amorphous SiO2 with 4.1 F per nm², reaction RuCp2 → Ru(C5H5)* + C5H5* (opening one of the surface's Si-O bonds; RuCp2 = bis(cyclopentadienyl)ruthenium), 1.45 nm² cell, gas at 10 Pa; transition-state theory on optB88-vdW//r²SCAN+rVV10 (remark: r2SCAN+rVV10 missed its lab check on sticking probabilities; one patch of a glass that a learned potential made; the product can fall back, so it assumes a further step that takes 1 s; the slab has a lower form); log10 of the net rate per site in s⁻¹ at 150 °C, ignoring competing reactions -40.4; log10 of the net rate per site in s⁻¹ at 250 °C, ignoring competing reactions -35.0; log10 of the net rate per site in s⁻¹ at 350 °C, ignoring competing reactions -31.3; log10 of the net rate per site in s⁻¹ at 450 °C, ignoring competing reactions -28.6
bare TiN(100) surface, reaction MoCl5 → MoCl4* + Cl* at a full inhibitor layer of ethanethiol (bound by EtSH → C2H5S* + ½ H2; 5.0 per nm²), less one molecule per cell,, cell footprint 1.78 nm²; optB88-vdW//r²SCAN+rVV10 (remark: not checked against measurements); ΔE$_r$ for forming the adsorbed products from the non-interacting reactants -3.11 eV
amorphous HfO$_2$ surface with an OH density of 6.7 nm⁻², reaction FC6H4NH2* → FC6H4NH2 at a full inhibitor layer of FC6H4NH2 (bound by FC6H4NH2 + OH* → C6H5NF* + H2O; 3.3 per nm²), cell footprint 1.19 nm²; ωB97M-V//r²SCAN+rVV10 (remark: r2SCAN+rVV10 missed its lab check on layers' densities and losses; one patch of a glass that a learned potential made); reaction energy ΔE, products in the adsorbed state -0.03 eV; ΔE$_{rxn}$ to the separated products 1.37 eV; energy required to desorb the gaseous product 1.41 eV